Q: What does r2SCAN give for BaAgSO (space group Pmmm) (remark: doubtful: the cell and its end members may not have kept one structure)?
A: The ΔH_mix relative to BaAgO2 (P4/mmm) and BaAgS2 (P4/mmm) is 194.5 meV/atom.

Q: What does MACE-MPA-0 (machine-learned potential) give for Ba2Ag2SO3 (space group Fmmm, no. 69) (remark: doubtful: the cell and its end members may not have kept one structure)?
A: The ΔH_mix relative to BaAgO2 (P4/mmm) and BaAgS2 (P4/mmm) is 53.70 meV/atom.